DFT results

YNi4Sn in Cmmm was studied in MACE-MPA-0 (machine-learned potential) (remark: without LO-TO splitting), where its highest zone-center phonon equals 295 cm⁻¹.
FeCr3Mo2 in R-3m, #166 (under 4 GPa) was studied in PBEsol, where its computed band gap equals 0.00 eV.
Within revTPSS, half-Heusler RuZrTe (uniaxially strained by +0.8% along [111]) is found to have a volume of 20.5 Å³ per atom.
Within HSE06, GaInB2Sb4 in Amm2, #38 (remark: doubtful: it includes the strain energy of another functional's geometry) is found to have a formation energy of 0.28 eV per atom.
Cu4LiNaK2Se4 in C2/m, #12 was studied in PBEsol, where its computed band gap equals 0.21 eV.
Within HSE06+D3(BJ), HgP2 in P63/mmc, #194 (under 2 GPa) is found to have a computed band gap of 0.00 eV.
AuCaAs in P-6m2, #187 (uniaxially strained by +3% along [1-100]) was studied in optPBE-vdW, where its density of states within about 0.2 eV of the Fermi level equals 0.256 states/eV per atom, its mean Fermi velocity equals 3.890 10⁵ m/s, its energy relative to the unstrained cell equals 4.083 meV/atom and its uniaxial stress, positive in tension equals 1.763 GPa.
InAl2P2As in I-4m2 was studied in WC (remark: doubtful), where its electron effective mass equals 0.33 electron masses.
ZrHf3C2S2 in P3m1, #156 was studied in HISS, where its computed band gap equals 0.00 eV.
YbCs2Cl4 in I4/mmm, #139 (under 1.5 GPa) was studied in PBEsol (remark: without LO-TO splitting), where its highest zone-center phonon equals 281 cm⁻¹.
Within PBEsol, K2CsAsO4 in I-42m, #121 (under 2.5 GPa) is found to have a lowest optical phonon at the zone centre (negative if imaginary) of 56.69 cm⁻¹, a mean electronic relative permittivity of 2.802, a long-wavelength refractive index (mean over directions) of 1.674 and a birefringence (extraordinary less ordinary index) of 0.000.
Within HSE12s, Ga3Al2InN6 in P1, #1 (remark: doubtful: it includes the strain energy of another functional's geometry) is found to have an energy of mixing from InGa5N6 and InAl5N6 in the P31m structure of -2.159 meV/atom.
Al3InP2As2 in Cmm2, #35 was studied in PBEsol (remark: without LO-TO splitting), where its highest zone-center phonon equals 406 cm⁻¹.
h-ScN in P63/mmc, #194 was studied in PBEsol, where its lowest optical phonon at the zone centre (negative if imaginary) equals 244.1 cm⁻¹.
Within PBEsol, ZnMgNa2STe2 in Cm, #8 is found to have a volume of 26.5 Å³ per atom.
BaBi in C2/m was studied in LDA (remark: doubtful: it includes the strain energy of another functional's geometry), where its formation energy equals -0.88 eV per atom.
AlAgMg in Cmcm, #63 was studied in r2SCAN+D3(BJ) (remark: doubtful: it includes the strain energy of another functional's geometry), where its formation energy equals -0.10 eV per atom.
Within rVV10, W3MoSe8 in P-6m2 (+2.4% biaxial strain in the (0001) plane) is found to have a volume of 22.1 Å³ per atom.
Al3B2P3As2 in R3m, #160 (+1.5% biaxial strain in (0001), no Poisson relaxation) was studied in HSE06, where its computed band gap equals 1.28 eV.
Al3Ru5 in P-6m2, #187 was studied in HSE06 (remark: doubtful: it includes the strain energy of another functional's geometry), where its formation energy equals -0.07 eV per atom.
Within rVV10, SO3 in P21/c, #14 (shear strain of +1.5% between the [001] and [010] directions) is found to have an energy relative to the unstrained cell of 0.071 meV/atom and a shear stress of 0.112 GPa.
Within PBEsol, Hg2Cd4S4TeSe in P1, #1 (remark: doubtful: it relaxed to a cell whose proportions differ from the given one's by over 8%) is found to have a transverse speed of sound in a polycrystal of 1.618 km/s and an elastic Debye temperature of 181.2 K.
Within PBEsol, Ag3Lu2Ba in P4/mmm, #123 is found to have a formation energy of -0.27 eV per atom.
SnCdK2S4 in C2, #5 (uniaxially strained by +1.6% along [010]) was studied in r2SCAN, where its volume equals 28.8 Å³ per atom.